DFT results

compound & case & theory & remark & result \\
\hline
S at the coincidence interface of Cu(111) with bcc Ta(110) & 0.78 nm² of interface per solute atom, supercell with 14:10 surface cells, rotation angle 10.2°, in-plane strains in Ta of 3.1% and -2.7% & RPBE & the same calculation in r2SCAN missed its lab check; an idealized interface, with no sites tried inside the Ta; the conductor would break within itself first & Rice-Wang change in the work of separation per solute atom (negative if embrittling) (solute on the Cu fracture surface) -0.14 eV \\
As substituting for Si at the (103)[010] symmetric tilt grain boundary in C11b WSi2 & one solute atom per 1.00 nm² & r2SCAN meta-GGA & not checked against measurements & Rice-Wang change in the work of separation per solute atom (negative if embrittling) (solute at its most stable site on either fracture surface) -1.47 eV; change in the work of separation per area (solute at its most stable site on either fracture surface) -0.24 J/m²; free-surface segregation energy from a substitutional site in bulk WSi2 (negative if bound) (solute at its most stable site on either fracture surface) -1.78 eV \\
chlorine at the Σ13 (510)[001] symmetric tilt boundary of body-centered cubic Mo & solute coverage of one atom per 0.76 nm² & r2SCAN meta-GGA & only its sign was checked against measurements & Rice-Wang change in the work of separation per solute atom (negative if embrittling) (solute left where the cleavage finds it) -3.44 eV; change in the work of separation per area (solute left where the cleavage finds it) -0.73 J/m² \\
P_Al at the NiAl(110)/α-quartz SiO$_{2}$(0001) coincidence interface with O-terminated SiO$_{2}$ & one solute atom per 1.74 nm², with SiO$_{2}$ strained 2.9% and 0.8% to fit a 15:8 surface-cell match at 30° rotation & DFT (PBEsol) & the same calculation in r2SCAN missed its lab check; an idealized interface, with no sites tried inside the SiO2; the partner has distorted; the conductor would break within itself first; the fracture surfaces are metastable; the bare oxygen-rich face may have a lower form & Rice-Wang change in the work of separation per solute atom (negative if embrittling) (solute on the NiAl fracture surface) -0.88 eV \\
Ti substituting for Ir at the Σ5 (310)[001] symmetric tilt grain boundary in CsCl-type IrAl & one solute atom per 0.85 nm² & r2SCAN meta-GGA & not checked against measurements & Rice-Wang change in the work of separation per solute atom (negative if embrittling) (solute at its most stable site on either fracture surface) -0.73 eV; change in the work of separation per area (solute at its most stable site on either fracture surface) -0.14 J/m²; free-surface segregation energy from a substitutional site in bulk IrAl (negative if bound) (solute at its most stable site on either fracture surface) -2.06 eV \\
W at the (10-12)[1-210] symmetric tilt grain boundary in hcp Ru & one solute atom per 0.69 nm² & r2SCAN meta-GGA & only its sign was checked against measurements & Rice-Wang change in the work of separation per solute atom (negative if embrittling) (solute at its most stable site on either fracture surface) -0.17 eV; change in the work of separation per area (solute at its most stable site on either fracture surface) -0.04 J/m² \\
Si-for-Al substitution at the Σ5 (310)[001] symmetric tilt grain boundary in RhAl of CsCl type & solute coverage of one atom per 0.84 nm² & r2SCAN meta-GGA & not checked against measurements & Rice-Wang change in the work of separation per solute atom (negative if embrittling) (solute at its most stable site on either fracture surface) -0.44 eV; change in the work of separation per area (solute at its most stable site on either fracture surface) -0.08 J/m²; free-surface segregation energy from a substitutional site in bulk RhAl (negative if bound) (solute at its most stable site on either fracture surface) -1.00 eV \\
N at the Cu Σ11 (332) symmetric tilt GB with [1-10] tilt axis (fcc) & solute coverage of one atom per 1.20 nm² & DFT (PBEsol) & only its sign in r2SCAN was checked against measurements & Rice-Wang change in the work of separation per solute atom (negative if embrittling) (solute at its most stable site on either fracture surface) -0.32 eV \\